WNiPt₁₄ (P4/mmm, tetragonal) by r²SCAN => DOS at the Fermi level (SOC included) 1.02 per eV per atom, cohesive energy with SOC 5.37 eV/atom
BaMg₄Sn₈ (I4/mmm, tetragonal) by r²SCAN => DOS at the Fermi level (SOC included) 0.49 per eV per atom
Zr4Pt2O (Fd-3m) by r²SCAN => DOS at the Fermi level (SOC included) 0.79 per eV per atom, cohesive energy with SOC 6.61 eV/atom
MgRh₂Bi₂ (Pmmn, orthorhombic) by r²SCAN => DOS at the Fermi level (SOC included) 0.46 per eV per atom
Pd₆PtZn (Fm3̄m, cubic) by r²SCAN => DOS at the Fermi level (SOC included) 1.29 per eV per atom
La₅Te₇ (C2/m, monoclinic) by r2SCAN+rVV10 => DOS at the Fermi level (SOC included) 0.17 per eV per atom
PrAuIn (P6̄2m, hexagonal) by r²SCAN => DOS at the Fermi level (SOC included) 0.46 per eV per atom
TaCrNi (Amm2) by r²SCAN => DOS at the Fermi level (SOC included) 0.90 per eV per atom, cohesive energy with SOC 5.27 eV/atom